First-principles data

* monoclinic S4 Sn3 Te4 Zr1 in P2/m: HLE17 density of states within about 0.4 eV of the Fermi energy 0.283 states/eV per atom
* Sc3URe8 in P3m1, neutral Re vacancy (site 3 of 4), 36-atom cell: PBEsol density of states within about 0.4 eV of the Fermi energy 1.150 states/eV per atom, spin polarization near E_F 12.35 %, total spin magnetic moment of the cell 3.591 μB, maximum local spin moment 0.941 μB
* Ta2RuCo5 in Cmmm, Pd substituting for Ru, 1 in 4: r²SCAN density of states within about 0.4 eV of the Fermi energy 0.885 states/eV per atom
* tetragonal Fe1 Ge1 Mg2 Rh4 in P4/mmm: r²SCAN+rVV10 density of states within about 0.4 eV of the Fermi energy 0.235 states/eV per atom, spin polarization near E_F 0.31 %, maximum local spin moment 3.532 μB